Computed values

tetragonal Ga2CoSe4 (I-4, tetragonal) was studied in r2SCAN and PBEsol+U, where its elastic tensor component C11 equals 63.9 GPa, its elastic tensor component C12 equals 31.7 GPa, its elastic tensor component C13 equals 33.6 GPa, its elastic tensor component C33 equals 69.4 GPa, its elastic tensor component C44 equals 36.6 GPa and its elastic tensor component C66 equals 37.5 GPa.
Within r2SCAN meta-GGA, orthorhombic Sn2Sr3Ba (Pmc2_1, orthorhombic) is found to have an elastic tensor component C44 of 15.5 GPa, an elastic tensor component C55 of 22.4 GPa and an elastic tensor component C66 of 15.9 GPa.
trigonal WPtSrO6 (P312, trigonal) was studied in r2SCAN meta-GGA, where its elastic tensor component C11 equals 206 GPa, its elastic tensor component C12 equals 114 GPa, its elastic tensor component C13 equals 69.3 GPa, its elastic tensor component C33 equals 103 GPa, its elastic tensor component C44 equals 40.1 GPa and its elastic tensor component C15 equals 11.9 GPa.
orthorhombic Ag2SiTe3 (Cmc2_1, orthorhombic) was studied in r2SCAN+rVV10 and r2SCAN, where its elastic tensor component C11 equals 65.4 GPa, its elastic tensor component C12 equals 39.9 GPa, its elastic tensor component C13 equals 33.8 GPa, its elastic tensor component C22 equals 68.6 GPa, its elastic tensor component C23 equals 34.8 GPa and its elastic tensor component C33 equals 80.7 GPa.
Within r2SCAN meta-GGA, monoclinic ScLu15O24 (C2, monoclinic) is found to have an elastic tensor component C44 of 85.9 GPa, an elastic tensor component C55 of 64.4 GPa, an elastic tensor component C66 of 81.0 GPa, an elastic tensor component C15 of 0.1 GPa, an elastic tensor component C25 of -0.1 GPa and an elastic tensor component C35 of -0.3 GPa.
half-Heusler IrZrSb was studied in r2SCAN meta-GGA, where its elastic tensor component C11 equals 260 GPa, its elastic tensor component C12 equals 114 GPa and its elastic tensor component C44 equals 79.5 GPa.
half-Heusler BiRhHf was studied in r2SCAN meta-GGA, where its elastic tensor component C11 equals 216 GPa, its elastic tensor component C12 equals 101 GPa and its elastic tensor component C44 equals 56.4 GPa.
Within r2SCAN+rVV10 and r2SCAN, tetragonal In5AgS8 (P-42m, tetragonal) is found to have an elastic tensor component C11 of 51.3 GPa, an elastic tensor component C12 of 38.0 GPa, an elastic tensor component C13 of 25.3 GPa, an elastic tensor component C33 of 39.8 GPa, an elastic tensor component C44 of 18.8 GPa and an elastic tensor component C66 of 32.8 GPa.
Within r2SCAN meta-GGA, half-Heusler LuNiBi (F-43m) is found to have an elastic tensor component C11 of 186 GPa, an elastic tensor component C12 of 47.4 GPa and an elastic tensor component C44 of 52.4 GPa.
tetragonal TiCrBiO6 (P4_2nm, tetragonal) was studied in r2SCAN+U and HSE06, where its elastic tensor component C11 equals 243 GPa, its elastic tensor component C12 equals 169 GPa, its elastic tensor component C13 equals 145 GPa, its elastic tensor component C33 equals 414 GPa, its elastic tensor component C44 equals 96.3 GPa and its elastic tensor component C66 equals 200 GPa.
monoclinic GaLaSe2 (Pm, monoclinic) was studied in r2SCAN+rVV10 and r2SCAN, where its elastic tensor component C11 equals 102 GPa, its elastic tensor component C12 equals 47.5 GPa, its elastic tensor component C13 equals 38.7 GPa, its elastic tensor component C22 equals 103 GPa, its elastic tensor component C23 equals 39.1 GPa and its elastic tensor component C33 equals 138 GPa.
CuAu-ordered InCuTe2 was studied in r2SCAN+rVV10 and r2SCAN, where its elastic tensor component C11 equals 86.7 GPa, its elastic tensor component C12 equals 26.4 GPa, its elastic tensor component C13 equals 43.8 GPa, its elastic tensor component C33 equals 71.5 GPa, its elastic tensor component C44 equals 29.1 GPa and its elastic tensor component C66 equals 13.0 GPa.
Within r2SCAN meta-GGA, cubic Si3As4 (P-43m, cubic) is found to have an elastic tensor component C11 of 111 GPa, an elastic tensor component C12 of 43.5 GPa and an elastic tensor component C44 of 57.7 GPa.
orthorhombic AlLa3S6 (Cmc2_1, orthorhombic) was studied in r2SCAN+rVV10 and r2SCAN, where its elastic tensor component C11 equals 107 GPa, its elastic tensor component C12 equals 42.4 GPa, its elastic tensor component C13 equals 46.7 GPa, its elastic tensor component C22 equals 97.1 GPa, its elastic tensor component C23 equals 40.6 GPa and its elastic tensor component C33 equals 118 GPa.
Within r2SCAN+rVV10 and r2SCAN, SeS (C2) is found to have an elastic tensor component C46 of 0.1 GPa.
Within r2SCAN meta-GGA, BaSc2F8 (C2) is found to have an elastic tensor component C44 of 34.5 GPa, an elastic tensor component C55 of 24.0 GPa, an elastic tensor component C66 of 27.5 GPa, an elastic tensor component C15 of -14.6 GPa, an elastic tensor component C25 of -6.8 GPa and an elastic tensor component C35 of 7.3 GPa.
tetragonal AlGaMnSe4 (I-4, tetragonal) was studied in r2SCAN+rVV10 and HSE06, where its elastic tensor component C16 equals 1.5 GPa.
Within r2SCAN meta-GGA, Ga4As3P (P-43m) is found to have an elastic tensor component C11 of 123 GPa, an elastic tensor component C12 of 52.8 GPa and an elastic tensor component C44 of 63.3 GPa.
Within r2SCAN meta-GGA, Zn2Si2SbAs3 (C2) is found to have an elastic tensor component C46 of 0.7 GPa.
Within r2SCAN+U and HSE06, monoclinic TiFe2Ca3O8 (P2_1, monoclinic) is found to have an elastic tensor component C46 of -0.4 GPa.
Within r2SCAN meta-GGA, monoclinic Zn2K2Si8O19 (C2, monoclinic) is found to have an elastic tensor component C11 of 95.7 GPa, an elastic tensor component C12 of 3.5 GPa, an elastic tensor component C13 of 32.2 GPa, an elastic tensor component C22 of 83.1 GPa, an elastic tensor component C23 of 44.5 GPa and an elastic tensor component C33 of 161 GPa.
Within r2SCAN+U and HSE06, rhombohedral Ti2MnNiO6 (R3, rhombohedral) is found to have an elastic tensor component C11 of 335 GPa, an elastic tensor component C12 of 163 GPa, an elastic tensor component C13 of 115 GPa, an elastic tensor component C33 of 265 GPa, an elastic tensor component C44 of 72.7 GPa and an elastic tensor component C14 of 8.4 GPa.
Within r2SCAN meta-GGA, monoclinic BiTlP2S6 (P2_1, monoclinic) is found to have an elastic tensor component C44 of 14.9 GPa, an elastic tensor component C55 of 10.5 GPa, an elastic tensor component C66 of 9.8 GPa, an elastic tensor component C15 of 0.8 GPa, an elastic tensor component C25 of 0.8 GPa and an elastic tensor component C35 of 3.8 GPa.
Within r2SCAN meta-GGA, Fe2AsP3 (Pm) is found to have an elastic tensor component C46 of -3.0 GPa.